{"formula": "Ba2PdNpS6", "sg": "C2/m, monoclinic", "xc": "r2SCAN+rVV10", "average volume of barium atoms by Bader partitioning [Å3]": 26.7, "average volume of palladium atoms by Bader partitioning [Å3]": 13.8, "average volume of neptunium atoms by Bader partitioning [Å3]": 18.2, "average volume of sulfur atoms by Bader partitioning [Å3]": 26.6}